DFT results

At the r2SCAN+rVV10 level, monoclinic Rb₂TlTeS (space group P2₁/m) shows a plasma frequency of 2.68 eV, a rms Fermi velocity of 9.09 ×10⁵ m/s, a resistivity times mean free path of 62.0 ×10⁻¹⁶ Ω m², a lowest plasma frequency of 0.12 eV, a highest plasma frequency of 4.64 eV and a resistivity times mean free path along best axis of 20.8 ×10⁻¹⁶ Ω m².